Simulation summary

Formula & System & Functional & Remark & Bader charge of the reacting O atom at the transition state [e] & Bader charge of the reacting H atom at the transition state [e] & Bader charge of the reacting Ti atom at the transition state [e] & Bader charge of the reacting Cl atom at the transition state [e] \\
\hline
amorphous SiO$_{2}$ surface bearing 4.1 OH groups per nm² & reaction O-H* + TiCl4 → O-TiCl3* + HCl at a full inhibitor layer of bis(dimethylamino)dimethylsilane (bound by SiMe2(NMe2)2 + H* → SiC4H12N* + C2H7N; 2.1 per nm²), less one molecule per cell,, 1.45 nm² cell & r²SCAN+rVV10 & an unconfirmed saddle; one patch of a glass that a learned potential made; the reference layer relaxed to a lower form; the slab has a lower form & -1.44 & 0.55 & 2.12 & -0.65 \\